[rev-vdW-DF2] reaction Ru(EtCp)(dmpd)* + O* → Ru(cyclo[C(CH2CH3)CCHCHCH])(dmpd)* + OH* on Ru(10-15) precovered with 5.9 O per nm², 1.69 nm² cell, dmpd: 2,4-dimethylpentadienyl (remark: the barrier may be far too high, as the path may not begin at the reactant's lowest pose; the layer rearranges into a higher form than its reference, and a lower one may exist; the search may have missed a lower arrangement of the layer): d(C–H) at the transition state for the bond being cleaved = 1.28 Å, length of the forming H-O bond in the transition state = 1.27 Å, transition-state imaginary-mode wavenumber with immobile slab atoms, sign dropped = 1059 cm⁻¹, transition-state net Bader charge of the adsorbate = -0.86 e, zero-point vibrational energy correction to the forward reaction barrier = -0.23 eV
[rev-vdW-DF2] reaction of adsorbed cyclo[C(O)CCH₂CHCHCCHCH] with adsorbed O to adsorbed cyclo[C(O)CCHCHCHCCHCH] and OH on Rh(100): d(C–H) at the transition state for the bond being cleaved = 1.37 Å, length of the forming H-O bond in the transition state = 1.22 Å, transition-state imaginary-mode wavenumber with immobile slab atoms, sign dropped = 1276 cm⁻¹, transition-state net Bader charge of the adsorbate = -1.24 e, zero-point vibrational energy correction to the forward reaction barrier = -0.14 eV